{"formula": "W", "sg": "Pm-3n", "case": "+1% uniaxial strain along [110]", "xc": "GGA-PBEsol", "lowest optical phonon at the zone centre (negative if imaginary) [cm⁻¹]": 98.38}
{"formula": "B5N4Sb", "sg": "I-4", "xc": "r²SCAN", "hole mass (harmonic mean over directions) [m_e]": 0.839, "shear modulus (Hill average) [GPa]": 187.7, "Young's modulus (Hill average) [GPa]": 439.3, "elastic constant C11 [GPa]": 474.4, "elastic constant C12 [GPa]": 31.31}
{"formula": "CsCl2", "sg": "#139", "case": "-1.5% uniaxial strain along [100]", "xc": "r²SCAN", "lowest optical phonon at the zone centre (negative if imaginary) [cm⁻¹]": 20.65, "mean electronic relative permittivity": 2.985, "long-wavelength refractive index (mean over directions)": 1.728}
{"formula": "Li2CdCl2Br2", "sg": "#65", "xc": "HSE", "calculated band gap [eV]": 4.38}